4H-SiC (space group P63mc), 4H polytype, averaged over directions | r2SCAN + Boltzmann transport (3- and 4-phonon and isotope scattering) (remark: not checked against measurements) | lattice thermal conductivity at 200 K 933 W/(m K) | lattice thermal conductivity at 300 K 429 W/(m K) | lattice thermal conductivity at 400 K 270 W/(m K) | lattice thermal conductivity at 600 K 155 W/(m K) [lab value: thermal conductivity = 4.9 W/(cm K) (4H, 298 K, high purity)]
diamond (carbon), N interstitial, charge +1, no free-carrier scattering, 1e20 defects/cm³ | r2SCAN + T-matrix and Boltzmann transport (remark: this method missed its lab check on dopants that give free carriers) | lattice thermal conductivity at 200 K 780 W/(m K) | lattice thermal conductivity at 400 K 422 W/(m K) | lattice thermal conductivity at 600 K 377 W/(m K)
ZnInGaO4 (space group R3m), Y on Zn's site, ordered model, charge +1, no free-carrier scattering, 1e20 defects/cm³, averaged over directions | PBEsol (partly with r2SCAN force constants) + T-matrix and Boltzmann transport (remark: the same calculation in r2SCAN missed its lab check on dopants that give free carriers; the defect's scattering is probably a little low; the real, disordered material conducts heat much less well) | lattice thermal conductivity at 200 K 31.3 W/(m K) | lattice thermal conductivity at 400 K 14.1 W/(m K) | lattice thermal conductivity at 600 K 9.12 W/(m K)